Simulation summary

Sn3Ge7Si6 in Cm | r2SCAN+SOC | DOS within ~0.4 eV of EF: 0.048 states/eV per atom
SrZn in Pnma | PBEsol+D3(BJ) | DOS within ~0.4 eV of EF: 0.888 states/eV per atom
Co3Si in P63/mmc | DFT (PBEsol) | DOS within ~0.4 eV of EF: 1.344 states/eV per atom
D022 NbAl3 in I4/mmm, Ta substituting for Al (site 2 of 2), 1 in 27 | HSE06 hybrid DFT | DOS within ~0.4 eV of EF: 0.214 states/eV per atom
L12 TbTl3, Y_Tb center, 25% Y | mTASK (remark: not the ground state) | DOS within ~0.4 eV of EF: 0.620 states/eV per atom | spin polarisation in the vicinity of the Fermi level: -42.78 % | net magnetic moment of the simulation cell (spin only): 18.91 Bohr magnetons | largest local magnetic moment (spin contribution): 5.984 Bohr magnetons
Zr2TiSi2 in P4/mbm | vdW-DF-cx | DOS within ~0.4 eV of EF: 0.860 states/eV per atom
SnGe13 in Imm2, neutral Ge_i center, 28-atom cell | DFT-LDA | DOS within ~0.4 eV of EF: 0.274 states/eV per atom
TaNbV2N4 in P-6m2, O_N center (next to 3 Ta and 3 V), 1 in 16 | HSE06 hybrid DFT | DOS within ~0.4 eV of EF: 0.122 states/eV per atom